Calculated properties

Task: estimate the LAK on r²SCAN geometries result for GaN (P63mc) with Be on 2.78% of the Ga sites (1.2×10²¹ cm⁻³) (periodic array of neutral dopants, at the undoped r2SCAN lattice, no spin-orbit coupling) (remark: not checked against measurements).
Answer: Fermi level position below the valence band maximum of the undoped host at the same hole concentration with a jellium background 0.159 eV

Task: estimate the r²SCAN on r²SCAN+rVV10 geometries result for the 2H polytype of MoS₂ (P63/mmc) with arsenic replacing 6.25% of the sulfur (2.3×10²¹ dopant atoms per cm³) (bulk layered material, ordered neutral dopants, lattice constants fixed at pristine r2SCAN+rVV10 values, SOC neglected) (remark: not checked against measurements).
Answer: valence band maximum minus Fermi energy for the pristine crystal with an equal number of holes in the rigid-band picture 0.709 eV and DOS(EF) of the pristine host under equivalent rigid-band hole doping 8.5e+21 per eV per cm³

Q: What does TASK on r²SCAN+rVV10 geometries give for the 2H polytype of MoS₂ (P63/mmc) with phosphorus replacing 6.25% of the sulfur (2.3×10²¹ dopant atoms per cm³) (bulk layered material, ordered neutral dopants, lattice constants fixed at pristine r2SCAN+rVV10 values, SOC neglected) (remark: not checked against measurements)?
A: The Fermi level position below the valence band maximum of the undoped host at the same hole concentration with a jellium background is 0.735 eV.

Q: What does LAK on r²SCAN geometries give for heavily boron-doped 3C-SiC (F-43m, doping concentration 3.0×10²¹ cm⁻³, 6.25% C-site substitution) (neutral dopants arranged periodically, fixed undoped r2SCAN cell, without spin-orbit interaction) (remark: not checked against measurements)?
A: The Fermi level position below the valence band maximum of the undoped host at the same hole concentration with a jellium background is 0.265 eV.

Q: What does DFT (r2SCAN) give for cadmium-doped P6₃mc GaN with 2.08% substitution on the gallium sublattice (9.2×10²⁰ dopant atoms/cm³) (neutral dopants arranged periodically, fixed undoped r2SCAN cell, without spin-orbit interaction) (remark: not checked against measurements)?
A: The valence band maximum minus Fermi energy for the pristine crystal with an equal number of holes in the rigid-band picture is 0.133 eV and the DOS(EF) of the pristine host under equivalent rigid-band hole doping is 1.1e+22 per eV per cm³.

Q: What does HSE06 on r²SCAN geometries give for InP (F-43m) with Si on 3.7% of the P sites (7.3×10²⁰ cm⁻³) (periodic array of neutral dopants, at the undoped r2SCAN+rVV10 lattice, no spin-orbit coupling) (remark: not checked against measurements)?
A: The Fermi level position below the valence band maximum of the undoped host at the same hole concentration with a jellium background is 0.211 eV.

Q: What does DFT (r2SCAN) give for GaAs (F-43m) with Be on 1.56% of the Ga sites (3.4×10²⁰ cm⁻³) (periodic array of neutral dopants, at the undoped r2SCAN lattice, no spin-orbit coupling) (remark: not checked against measurements)?
A: The height of the valence-band maximum (VBM) above the Fermi energy is 0.141 eV and the energy difference between the conduction band edge and the Fermi level (Ec − EF) is 1.078 eV.

Q: What does TASK on r²SCAN geometries give for 0.781 at.% Ga-substituted Ge (Fd-3m, impurity density 3.4×10²⁰ cm⁻³) (periodic dopants in the neutral charge state, undoped r2SCAN lattice vectors, spin-orbit effects omitted, bottom of the conduction band taken at L) (remark: not checked against measurements)?
A: The valence band maximum minus Fermi energy for the pristine crystal with an equal number of holes in the rigid-band picture is 0.235 eV and the DOS(EF) of the pristine host under equivalent rigid-band hole doping is 2.3e+21 per eV per cm³.

Q: What does TASK on r²SCAN+rVV10 geometries give for Nb-doped 2H-WSe₂ (P63/mmc) with 3.12% of W sites substituted (5.0×10²⁰ cm⁻³) (bulk layered material, ordered neutral dopants, lattice constants fixed at pristine r2SCAN+rVV10 values, SOC neglected) (remark: not checked against measurements)?
A: The valence band maximum minus Fermi energy for the pristine crystal with an equal number of holes in the rigid-band picture is 0.265 eV and the DOS(EF) of the pristine host under equivalent rigid-band hole doping is 4.3e+21 per eV per cm³.

Q: What does TASK on r²SCAN geometries give for zinc-doped InAs (F-43m) with a dopant concentration of 2.8×10²⁰ atoms/cm³ (1.56% of the indium replaced) (periodically repeated neutral impurity, at the pure host's r2SCAN+rVV10 lattice constants, SOC not included) (remark: not checked against measurements)?
A: The valence band maximum minus Fermi energy for the pristine crystal with an equal number of holes in the rigid-band picture is 0.119 eV and the DOS(EF) of the pristine host under equivalent rigid-band hole doping is 3.6e+21 per eV per cm³.

Task: estimate the LAK on r²SCAN geometries result for crystalline Si₃Ge (P-4m2) with 7.5×10²⁰ cm⁻³ of B impurities at 6.25% Ge-site occupancy (ordered alloy supercell, periodic charge-neutral doping, pristine r2SCAN lattice constants, SOC not included) (remark: not checked against measurements).
Answer: height of the valence-band maximum (VBM) above the Fermi energy 0.271 eV and energy difference between the conduction band edge and the Fermi level (Ec − EF) 1.209 eV

Task: estimate the DFT (r2SCAN) result for crystalline InAs (F-43m) containing 6.25 Si_As impurities per hundred As sites (1.1×10²¹ cm⁻³) (periodically repeated neutral impurity, at the pure host's r2SCAN+rVV10 lattice constants, SOC not included) (remark: not checked against measurements).
Answer: valence band maximum minus Fermi energy for the pristine crystal with an equal number of holes in the rigid-band picture 0.282 eV and DOS(EF) of the pristine host under equivalent rigid-band hole doping 6.3e+21 per eV per cm³

Q: What does r²SCAN on r²SCAN+rVV10 geometries give for 2H-WS2 (P63/mmc) with Nb on 4.17% of the W sites (7.7×10²⁰ cm⁻³) (bulk layered crystal, periodic array of neutral dopants, at the undoped r2SCAN+rVV10 lattice, no spin-orbit coupling) (remark: not checked against measurements)?
A: The valence band maximum minus Fermi energy for the pristine crystal with an equal number of holes in the rigid-band picture is 0.424 eV and the DOS(EF) of the pristine host under equivalent rigid-band hole doping is 3.1e+21 per eV per cm³.

Q: What does LAK on r²SCAN geometries give for P63mc 4H-SiC with 2.78% B occupancy of the Si sublattice (1.3×10²¹ cm⁻³) (dopants: neutral and periodic, site: hexagonal, neighbors: 4 C, lattice: undoped r2SCAN, site symmetry: 3m, SOC: off) (remark: not checked against measurements; another form is close in energy, and other methods may prefer it)?
A: The Fermi level position below the valence band maximum of the undoped host at the same hole concentration with a jellium background is 0.199 eV.

Q: What does LAK on r²SCAN geometries give for cadmium-doped GaAs (F-43m) with a dopant concentration of 8.1×10²⁰ atoms/cm³ (3.7% of the gallium replaced) (neutral dopants arranged periodically, fixed undoped r2SCAN cell, without spin-orbit interaction) (remark: not checked against measurements)?
A: The Fermi level position below the valence band maximum of the undoped host at the same hole concentration with a jellium background is 0.246 eV.

Task: estimate the TASK on r²SCAN geometries result for carbon-doped InAs (F-43m) with a dopant concentration of 6.6×10²⁰ atoms/cm³ (3.7% of the arsenic replaced) (periodically repeated neutral impurity, at the pure host's r2SCAN+rVV10 lattice constants, SOC not included) (remark: not checked against measurements).
Answer: valence band maximum minus Fermi energy for the pristine crystal with an equal number of holes in the rigid-band picture 0.210 eV and DOS(EF) of the pristine host under equivalent rigid-band hole doping 4.9e+21 per eV per cm³

Q: What does LAK on r²SCAN geometries give for crystalline Si₃Ge (P-4m2) with 2.5×10²⁰ cm⁻³ of Al impurities at 0.694% Si-site occupancy (ordered alloy, periodic array of neutral dopants, site beside 2 Si and 2 Ge, at the undoped r2SCAN lattice, site symmetry mm2, no spin-orbit coupling) (remark: not checked against measurements; another form is close in energy, and other methods may prefer it)?
A: The Fermi level position below the valence band maximum of the undoped host at the same hole concentration with a jellium background is 0.143 eV.

Q: What does DFT (r2SCAN) give for InAs (F-43m) with Mg on 6.25% of the In sites (1.1×10²¹ cm⁻³) (periodic array of neutral dopants, at the undoped r2SCAN+rVV10 lattice, no spin-orbit coupling) (remark: not checked against measurements)?
A: The Fermi level position below the valence band maximum of the undoped host at the same hole concentration with a jellium background is 0.280 eV.

Task: estimate the TASK on r²SCAN+rVV10 geometries result for Nb-doped 2H-MoSe₂ (P63/mmc) with 3.12% of Mo sites substituted (5.0×10²⁰ cm⁻³) (bulk layered material, ordered neutral dopants, lattice constants fixed at pristine r2SCAN+rVV10 values, SOC neglected) (remark: not checked against measurements; the sampled k-points may miss some valleys).
Answer: Fermi level position below the valence band maximum of the undoped host at the same hole concentration with a jellium background 0.253 eV

Task: estimate the DFT (r2SCAN) result for silicon-doped InP (F-43m) with a dopant concentration of 3.1×10²⁰ atoms/cm³ (1.56% of the phosphorus replaced) (periodically repeated neutral impurity, at the pure host's r2SCAN+rVV10 lattice constants, SOC not included) (remark: not checked against measurements).
Answer: Fermi level position below the valence band maximum of the undoped host at the same hole concentration with a jellium background 0.112 eV

Task: estimate the DFT (r2SCAN) result for crystalline GaAs (F-43m) containing 6.25 Mg_Ga impurities per hundred Ga sites (1.4×10²¹ cm⁻³) (neutral dopants arranged periodically, fixed undoped r2SCAN cell, without spin-orbit interaction) (remark: not checked against measurements).
Answer: height of the valence-band maximum (VBM) above the Fermi energy 0.312 eV and energy difference between the conduction band edge and the Fermi level (Ec − EF) 1.331 eV

Task: estimate the TASK on r²SCAN+rVV10 geometries result for As-doped 2H-MoTe₂ (P63/mmc) with 2.08% of Te sites substituted (5.4×10²⁰ cm⁻³) (bulk layered material, ordered neutral dopants, lattice constants fixed at pristine r2SCAN+rVV10 values, SOC neglected) (remark: not checked against measurements; the sampled k-points may miss some valleys).
Answer: height of the valence-band maximum (VBM) above the Fermi energy 0.091 eV and energy difference between the conduction band edge and the Fermi level (Ec − EF) 1.070 eV

Q: What does TASK on r²SCAN geometries give for InAs (F-43m) with Be on 1.56% of the In sites (2.8×10²⁰ cm⁻³) (periodic array of neutral dopants, at the undoped r2SCAN+rVV10 lattice, no spin-orbit coupling) (remark: not checked against measurements)?
A: The Fermi level position below the valence band maximum of the undoped host at the same hole concentration with a jellium background is 0.119 eV.

Task: estimate the r²SCAN on r²SCAN+rVV10 geometries result for 2H-MoSe2 (P63/mmc) with Ta on 12.5% of the Mo sites (2.0×10²¹ cm⁻³) (bulk layered crystal, periodic array of neutral dopants, at the undoped r2SCAN+rVV10 lattice, no spin-orbit coupling) (remark: not checked against measurements).
Answer: valence band maximum minus Fermi energy for the pristine crystal with an equal number of holes in the rigid-band picture 0.466 eV and DOS(EF) of the pristine host under equivalent rigid-band hole doping 1.3e+22 per eV per cm³

Q: What does DFT (r2SCAN) give for crystalline InAs (F-43m) containing 6.25 Ge_As impurities per hundred As sites (1.1×10²¹ cm⁻³) (periodically repeated neutral impurity, at the pure host's r2SCAN+rVV10 lattice constants, SOC not included) (remark: not checked against measurements)?
A: The valence band maximum minus Fermi energy for the pristine crystal with an equal number of holes in the rigid-band picture is 0.282 eV and the DOS(EF) of the pristine host under equivalent rigid-band hole doping is 6.3e+21 per eV per cm³.

Q: What does TASK on r²SCAN geometries give for GaAs (F-43m) with Mg on 3.12% of the Ga sites (6.9×10²⁰ cm⁻³) (periodic array of neutral dopants, at the undoped r2SCAN lattice, no spin-orbit coupling) (remark: not checked against measurements)?
A: The Fermi level position below the valence band maximum of the undoped host at the same hole concentration with a jellium background is 0.235 eV.

Q: What does DFT (r2SCAN) give for germanium-doped InP (F-43m) with a dopant concentration of 7.3×10²⁰ atoms/cm³ (3.7% of the phosphorus replaced) (periodically repeated neutral impurity, at the pure host's r2SCAN+rVV10 lattice constants, SOC not included) (remark: not checked against measurements)?
A: The Fermi level position below the valence band maximum of the undoped host at the same hole concentration with a jellium background is 0.195 eV.

Task: estimate the DFT (r2SCAN) result for magnesium-doped GaAs (F-43m) with a dopant concentration of 3.4×10²⁰ atoms/cm³ (1.56% of the gallium replaced) (neutral dopants arranged periodically, fixed undoped r2SCAN cell, without spin-orbit interaction) (remark: not checked against measurements).
Answer: valence band maximum minus Fermi energy for the pristine crystal with an equal number of holes in the rigid-band picture 0.143 eV and DOS(EF) of the pristine host under equivalent rigid-band hole doping 3.7e+21 per eV per cm³

Task: estimate the TASK on r²SCAN+rVV10 geometries result for 2H-MoTe2 (P63/mmc) with Ta on 3.12% of the Mo sites (4.1×10²⁰ cm⁻³) (bulk layered crystal, periodic array of neutral dopants, at the undoped r2SCAN+rVV10 lattice, no spin-orbit coupling) (remark: not checked against measurements).
Answer: valence band maximum minus Fermi energy for the pristine crystal with an equal number of holes in the rigid-band picture 0.113 eV and DOS(EF) of the pristine host under equivalent rigid-band hole doping 6.8e+21 per eV per cm³

Q: What does TASK on r²SCAN geometries give for SiGe (F-43m) with Al on 0.926% of the Ge sites (2.2×10²⁰ cm⁻³) (ordered alloy, periodic array of neutral dopants, at the undoped r2SCAN lattice, no spin-orbit coupling) (remark: not checked against measurements)?
A: The Fermi level position below the valence band maximum of the undoped host at the same hole concentration with a jellium background is 0.153 eV.

Task: estimate the DFT (r2SCAN) result for P63mc 4H-SiC with 6.25% B occupancy of the Si sublattice (3.0×10²¹ cm⁻³) (dopants: neutral and periodic, site: hexagonal, neighbors: 4 C, lattice: undoped r2SCAN, site symmetry: 3m, SOC: off) (remark: not checked against measurements; another form is close in energy, and other methods may prefer it; the Fermi level is uncertain).
Answer: height of the valence-band maximum (VBM) above the Fermi energy 0.345 eV and energy difference between the conduction band edge and the Fermi level (Ec − EF) 2.871 eV

Task: estimate the TASK on r²SCAN+rVV10 geometries result for Ta-doped 2H-MoSe₂ (P63/mmc) with 2% of Mo sites substituted (3.2×10²⁰ cm⁻³) (bulk layered material, ordered neutral dopants, lattice constants fixed at pristine r2SCAN+rVV10 values, SOC neglected) (remark: not checked against measurements).
Answer: height of the valence-band maximum (VBM) above the Fermi energy 0.165 eV and energy difference between the conduction band edge and the Fermi level (Ec − EF) 1.360 eV